First-principles data

ωB97M-V//ωB97X-D3(BJ) predicts that the unimolecular gas-phase decomposition of the rearranged IrH2F2 monocation to IrH2F + F⁺ (remark: not checked against measurements) has a dissociation energy at 0 K of 12.14 eV.
ωB97M-V//ωB97X-D3(BJ) gives the gas-phase dissociation Ge(iPr)Cl3⁻ → GeCl3⁻ + iPr (remark: not checked against measurements) a dissociation energy at 0 K of 0.52 eV.
ωB97M-V//ωB97X-D3(BJ) predicts that the gas-phase dissociation MoCpBr2⁻ → MoCpBr⁻ + Br (remark: not checked against measurements) has a dissociation energy at 0 K of 4.19 eV.
ωB97M-V//ωB97X-D3(BJ) predicts that anion dissociation (SiHCl2I⁻ → SiHClI + Cl⁻, gas phase) (remark: not checked against measurements) has a dissociation energy at 0 K of 2.00 eV.
ωB97M-V//ωB97X-D3(BJ) predicts that the gas-phase dissociation InMe2(OSiH3)⁺ → InMe(OSiH3) + CH3⁺ (remark: not checked against measurements) has a dissociation energy at 0 K of 3.62 eV.
ωB97M-V//ωB97X-D3(BJ) gives the gas-phase dissociation ZnCl2(C2H4)⁺ (in loosely held pieces) → ZnCl(C2H4)⁺ + Cl (remark: not checked against measurements; DFT may falsely share the charge between the ion's pieces) a dissociation energy at 0 K of 1.19 eV.
ωB97M-V//ωB97X-D3(BJ) gives the gas-phase dissociation RhCp(C2H4)2⁺ → Rh(C2H4)2⁺ + Cp (remark: not checked against measurements; a ground state's spin is unsure) a dissociation energy at 0 K of 3.52 eV.
ωB97M-V//ωB97X-D3(BJ) gives the gas-phase dissociation In(NMe3)⁺ → In⁺ + NMe3 (remark: not checked against measurements) a dissociation energy at 0 K of 1.37 eV.